Computed values

r2SCAN run on gallium mononitride (GaN) in P63mc, substitutional Se on the N site at a perfect basal ⟨a⟩ screw dislocation, Burgers vector 1/3⟨11-20⟩, line along ⟨11-20⟩, core structure: shuffle set, in the middle of a six-membered ring, one defect per 12.7 Å of line finished: distance between selenium and its closest atom in the bulk, charge +1 = 2.32 angstrom, Lowdin charge of Se, bulk defect in charge state +1 = 0.02 e
r2SCAN run on carborundum (SiC) in F-43m, Se substituting for Si at the (110) antiphase boundary, translated along the interface relative to the ideal geometry, total charge 0 (remark: the charge may not stay on the guest) finished: shortest interatomic distance from Se at the site adjacent to the fault plane (closest site) = 1.936 angstrom, distance between Se and its closest neighboring atom, far from the fault = 1.955 angstrom, relaxation volume at a bulk-like site far from the fault plane = 6.3 Å³